| formula | space group | case | method | remark | result |
|---|---|---|---|---|---|
| FLaO<sub>3</sub>Se | P2<sub>1</sub>/m, no. 11 | - | hybrid DFT (HSE06) | - | volume 19.6 Å³ per atom |
| Mg<sub>3</sub>Nb<sub>6</sub>O<sub>11</sub> | P-3m1, no. 164 | Li dopant on a Mg site (4-fold site), 1 in every 9 substituted | DFT (r2SCAN) | - | substitution energy 1.12 eV |
| Ga<sub>5</sub>SnTi<sub>4</sub> | P4/m, no. 83 | - | hybrid DFT (HSE06) | - | density of states within about 0.4 eV of the Fermi level 0.349 states/eV per atom |
| C15 Co<sub>2</sub>Nb | Fd-3m, no. 227 | Bi dopant on a Nb site, 1 in every 8 substituted | WC | - | density of states within about 0.4 eV of the Fermi level 1.469 states/eV per atom |
| perovskite GaLuO<sub>3</sub> | Pnma, no. 62 | - | DFT (r2SCAN) | - | volume 10.7 Å³ per atom |
| Ni3Ga | Pm-3m | - | SCAN | - | density of states within about 0.4 eV of the Fermi level 0.619 states/eV per atom; spin polarisation near the Fermi level -49.43 %; largest spin moment on one atom 0.362 μB |
| Au<sub>6</sub>InMg | P-6m2, no. 187 | - | DFT (r2SCAN) | - | lattice constant a 5.837 Å; lattice constant c 4.839 Å |
| (11-20)-oriented AlPt<sub>2</sub>Y surface | R-3m, no. 166 | 8.7 Å slab | optB88-vdW | - | density of states within about 0.2 eV of the Fermi level 0.545 states/eV per atom |
| InN<sub>6</sub>Sc<sub>2</sub>Y<sub>3</sub> | P2/m, no. 10 | neutral In antisite on the Sc site, cell size N<sub>atoms</sub> = 24 | GW (G₀W₀@PBE) | - | calculated widest gap near the Fermi level 1.379 eV; calculated gap between filled and empty levels 1.379 eV |
| ordered LiMg<sub>0.5</sub>Zn<sub>0.5</sub>N | R3m, no. 160 | neutral Zn antisite on the N site (next to 4 Li, 3 Mg and 1 Zn), cell size N<sub>atoms</sub> = 24 | vdW-DF-cx | doubtful | net spin moment of the cell 0.445 μB; largest spin moment on one atom 0.119 μB |
| (111)-oriented Cd<sub>3</sub>Zr surface | Pm-3m, no. 221 | 12.5 Å slab | hybrid DFT (HSE06) | - | density of states within about 0.2 eV of the Fermi level 0.624 states/eV per atom |
| AuCa<sub>4</sub>Pt | - | (101) film, approximately 12 Å thick, {111} in cubic notation | HSEsol+SOC | - | work function 2.77 eV |
| C<sub>2</sub>MnRuY | I-4m2, no. 119 | - | hybrid DFT (HSE06) | - | density of states within about 0.4 eV of the Fermi level 0.383 states/eV per atom; spin polarisation near the Fermi level -30.05 %; largest spin moment on one atom 2.385 μB |
| ordered In<sub>0.4</sub>Ga<sub>0.6</sub>As<sub>0.2</sub>Sb<sub>0.8</sub> | Imm2, no. 44 | - | PET-OMAD-S (machine-learned potential) | without LO-TO splitting | highest zone-center phonon frequency 221 cm⁻¹ |
| FeK<sub>2</sub>O<sub>6</sub>Ru | R-3m, no. 166 | - | DFT-PBEsol | - | density of states within about 0.4 eV of the Fermi level 0.445 states/eV per atom; spin polarisation near the Fermi level -2.89 %; largest spin moment on one atom 2.894 μB |
| (0001)-oriented Mo<sub>3</sub>Nb<sub>2</sub> surface | R-3m, no. 166 | 9.2 Å slab | r²SCAN+rVV10 | - | calculated band gap 0.00 eV |